First-principles data

1. otherwise H-covered InN(0001), reaction SiH3* + H* → SiH4(g) (recombinative desorption) at two neighbouring top atoms (In-SiH3 and In-H), H on three top atoms in four, 1.30 nm² cell: RPBE//r2SCAN+rVV10 (remark: r2SCAN+rVV10 missed its lab check on barriers) energetic span δE, max(Ej − Ei) with state j after state i, desorption included 1.21 eV